DFT results

## (101)-oriented SiO$_{2}$ in the alpha-cristobalite phase with 4.9 surface F atoms per nm², etch step (*O)3SiF + ClF3(g) → (*O)2SiF2 + *OClF2 (ClF3 breaking the Si-O back bond), 1.63 nm² cell
transition-state theory on HSE06-D3(BJ)//r2SCAN+rVV10 results
remark: r2SCAN+rVV10 missed its lab check on barriers; a lower path may exist
log10(r/s⁻¹) for barrier crossing per vacant site from the gas at 1 Torr and 25 °C: -12.8
log10(r/s⁻¹) for barrier crossing per vacant site from the gas at 1 Torr and 250 °C: -7.0
log10(r/s⁻¹) for barrier crossing per vacant site from the gas at 1 Torr and 600 °C: -3.8
log base 10 of the per-second reaction rate constant of the adsorbed species at 25 °C: -5.0
log base 10 of the per-second reaction rate constant of the adsorbed species at 250 °C: 2.0

## amorphous In-Ga-Zn oxide (In:Ga:Zn = 3:1:1), Zn atom (bonded to 4 O; 2.98 Å from the defect) at an O vacancy holding one H (charge +1; as H on metal; the missing O was bonded to 2 In and 1 Zn; nearest metals In at 1.9 Å, In at 2.2 Å, Zn at 3.0 Å, Ga at 3.2 Å and In at 3.7 Å)
r²SCAN results
remark: not checked against measurements; a learned potential made the glass; includes a lasting rearrangement of the glass; without the cell's charged background, about 0.2 eV higher per unit of positive charge; with the core hole its sign may differ
initial-state contribution to the Zn 1s binding energy shift from the average over Zn atoms in the defect-free film: 0.38 eV
initial-state Zn 1s core-level shift (CLS) from the same atom's binding energy in the pristine structure: 0.35 eV

## the reaction SiF* + H* → HF* + Si* on Ni-terminated δ-Ni2Si(100) (axes b < a < c)
RPBE//rev-vdW-DF2 results
E$_{act}$ vs. separately adsorbed reactants: 2.05 eV

## B_Ta defect 2.2 Å below the Ta(110) surface
BEEF-vdW on rescaled rev-vdW-DF2 geometries results
remark: the same calculation in rev-vdW-DF2 missed its lab check on pure metals; a host atom moved far off its site
ΔE for host + BH$_{3}$(g) → host with B in place of one Ta + 3/2 H$_{2}$(g) + Ta(s): 0.29 eV
energy change on moving the impurity to this site from an equivalent site 4.6 Å below the surface: -0.65 eV

## HfSiO$_{4}$ on (001) silicon, Si atom (bonded to 4 O at 1.60 to 1.63 Å; 7.6 Å into the amorphous HfSiO4 from the interface) in a stack
PBEsol ΔSCF on HSE06 geometries results
remark: atoms' shifts narrowly missed their lab check; one small model of the interface; the frozen core made Si's shifts 12% too large in test molecules; includes this model's interface dipole
Si 2p BE shift (reference: mean Si⁰ peak position inside the Si layer): 2.91 eV
Si 2p XPS shift (initial-state part, referenced to the average peak position inside the Si): 0.85 eV
final-state screening component of the Si 2p XPS shift from the mean line in the bulk-like region of the Si: 2.06 eV

## gaseous AlH, name: aluminium monohydride
ωB97M-V//ωB97X-D3(BJ) results
remark: more diffuse functions might bind the anion more
Al 3p character of the excess-electron orbital in the relaxed anion: 99 %
r.m.s. radius of the attached electron's orbital in the geometry-optimised anion: 3.0 Å

## CHBrI$_{2}$⁺(g) dissociating from its rearranged geometry to CBrI$_{2}$(g) and H⁺(g)
ωB97M-V//ωB97X-D3(BJ) results
remark: not checked against measurements
ΔE$_{diss}$(0 K): 8.22 eV

## oxygen vacancy with incorporated nitrogen near the interface between amorphous SiO$_{2}$ and the amorphous InGaZnO$_{4}$ beneath it, 3.3 Å into the amorphous InGaZnO4 from interface 1
r²SCAN results
remark: one site in one model; a metastable level in HSE06; the glass itself may hold the carrier; the same calculation in HSE06 missed its lab check
0/-1 CTL referenced to the VBM of amorphous InGaZnO$_{4}$: 1.04 eV